First-principles data

RbHgScSe3 (C2/m) / r2SCAN+rVV10 / net magnetization 0.00 μ_B/atom
LaPd6B2 (P6/mmm) / DFT-r2SCAN / net magnetization 0.00 μ_B/atom